MgZnO₂ in Pmmn, under biaxial strain of +2% in the (100) plane by GGA-PBEsol -> lowest zone-center optical phonon frequency (negative if imaginary) 123.4 1/cm, average κL at 300 K 8.494 W/m-K, mean phonon thermal conductivity κph at 300 K, excluding phonon-isotope scattering 8.589 W/m-K
LiSc₂BiO₆ in R3, under an applied pressure of 8 GPa by r2SCAN meta-GGA -> lattice constant a 5.284 Å, unit-cell parameter c 14.14 Å, crystal density 5.857 g/cm3, mean nearest-neighbour (NN) spacing 2.038 Å, mean distance d_avg of the 6 nearest atoms from the Li site 2.156 Å
SnGeAs₂ in I4̄2d by HSE06 hybrid DFT (remark: without LO-TO splitting) -> maximum zone-center phonon frequency (no LO-TO splitting) 267 1/cm
Sc8Zr2ZnHg in I4/mmm, +2% uniaxial strain along [110], other dimensions held by PET-OMAD-S (machine-learned potential) (remark: without LO-TO splitting) -> maximum zone-center phonon frequency (no LO-TO splitting) 205 1/cm
NiBi₂ in C2/m by SCAN -> average DOS within approximately ±0.2 eV of the Fermi level 0.460 states/eV per atom
NiO in R3̄m, uniaxial strain ε = -2% along [11̄00] by GGA-PBEsol -> magnetization M 0.0 μB per atom
Ag₂P₂O₇ in C2/m by HISS -> computed direct band gap 0.834 eV
Ge₄STe₃ in C2/m by DFT-LDA (remark: doubtful: the gap is so narrow that the bands may be inverted) -> effective mass of electrons 0.05 mₑ
Ga₃Al₂Bi₃Sb₂ in C2, +2.4% equibiaxial strain in (001), other strain components zero by GGA-PBEsol -> strain energy 11.10 meV/atom, average in-plane stress (tensile positive) 2.315 GPa
MgCu2SnSSe3 in Cm by HSE06 hybrid DFT -> computed electronic band gap 1.1 eV
Sn₂Zn₂Se₃Te in C2 by r2SCAN meta-GGA (remark: doubtful: it relaxed to a cell whose proportions differ from the given one's by over 8%) -> average volume per atom 28 Å³/atom
Au₂In₂BiSb in P4̄m2 by PET-OMat-S (machine-learned potential) -> lowest zone-center optical phonon frequency (negative if imaginary) 37.70 1/cm
Hf2ZrTiO8 in Cmm2, +2.4% biaxial strain in the (001) plane, other dimensions held by r2SCAN meta-GGA (remark: without LO-TO splitting) -> maximum zone-center phonon frequency (no LO-TO splitting) 744 1/cm
CrB in Cmcm, [100], [010] shear strain component = +2.4% by r2SCAN meta-GGA -> lowest zone-center optical phonon frequency (negative if imaginary) 286.8 1/cm
Ti₂InN MAX phase by r²SCAN+rVV10 -> formation enthalpy -1.3 eV per atom
Ti₆O in P3̄1m, uniaxial strain ε = +2.4% along [0001] by HSE06 hybrid DFT -> average DOS within approximately ±0.2 eV of the Fermi level 0.473 states/eV per atom, strain energy 7.284 meV/atom, applied uniaxial stress (σ > 0 for tension) 6.487 GPa
In₂Al₃As₄Sb in R3m by DFT-LDA -> reciprocal of the direction-averaged inverse hole effective mass 0.122 mₑ
Zr₂MoAu in Fm3̄m, lattice fixed to that of Ti₂MoAu by GGA-PBEsol -> λ 0.440, electron mean free path at 300 K 5.787 nm
ScRhNiCd in F-43m by GGA-PBEsol -> average volume per atom 15 Å³/atom
Au₂AgGa₂ in P3̄m1 by GGA-PBEsol -> incompressibility 105 GPa
BaPb₂SnTe₄ in P4/mmm by HSE06 hybrid DFT -> computed electronic band gap 1.0 eV
K₂NaI₂Br in Immm by vdW-DF -> effective mass of electrons 0.35 mₑ
Rb2VCl3F in Immm, +2.4% uniaxial strain along [001], other dimensions held by HSE06 hybrid DFT (remark: not the ground state) -> magnetization M 0.4 μB per atom
Cd2SSe in I41/amd, +1.5% biaxial strain in the (001) plane by HSE06 hybrid DFT -> average volume per atom 22 Å³/atom
HfNbPd₄ in Pmmm by r²SCAN+SOC -> average DOS within approximately ±0.2 eV of the Fermi level 0.384 states/eV per atom
PtNiCu2 in I4/mmm by GGA-PBEsol -> formation enthalpy -0.1 eV per atom
ScNbO4 in C2/m by r2SCAN meta-GGA -> crystal density 4.059 g/cm3, mean nearest-neighbour (NN) spacing 1.931 Å, lattice constant a 12.89 Å, unit cell dimension b 3.905 Å, unit-cell parameter c 6.864 Å, conventional-cell β 107.1 deg
SrCrF₆ in P312, lattice fixed to that of SrMoF₆ by PET-OMat-S (machine-learned potential) -> lowest zone-center optical phonon frequency (negative if imaginary) 68.44 1/cm
LaCuS₂ in P3m1, [0001], [11̄00] shear strain component = +2.25% by MACE-MPA-0 (machine-learned potential) -> strain energy 0.697 meV/atom, shear stress component 0.423 GPa
K₂Ca₂IBr₅ in P1 by r2SCAN meta-GGA -> formation enthalpy -2.2 eV per atom
LiHfNO in Pmmn by HSE06 hybrid DFT -> computed direct band gap 3.146 eV
Cr₂MoFe in R3̄m by r2SCAN meta-GGA (remark: doubtful) -> average DOS within approximately ±0.4 eV of the Fermi level 0.884 states/eV per atom, largest single-site spin moment (m_max) 2.641 Bohr magnetons